Crystal & Space group & Case & Theory & Result \\
\hline
monoclinic Sn$_3$Li$_2$O$_7$ & #12 & gap: HSE06, wavelength: 589, thickness: 500 & an independent-particle absorption spectrum (r2SCAN+rVV10, shifted to HSE06's gap) & calculated energy of the absorption threshold above the fundamental gap 0.24 eV; difference in optical absorption threshold between polarizations 0.50 eV; linear absorption coefficient at a wavelength of 589 nm 0.00 per μm; theoretical maximum solar cell efficiency for a film 500 nm thick 0.0 %; real part of the complex refractive index at 589 nm 1.88; birefringence at 589 nm 0.120 \\
NiFe2F6 & C2/m & element: Fe & r2SCAN+U+V & average U value from linear response theory with r²SCAN 5.41 eV; average intersite interaction V with the ligands from r2SCAN linear-response theory 0.89 eV \\